DFT results

Task: estimate the PET-OMat-S (machine-learned potential) result for orthorhombic Sn3SSe2 (space group Immm).
Answer: cell volume per atom 26.8 Å³/atom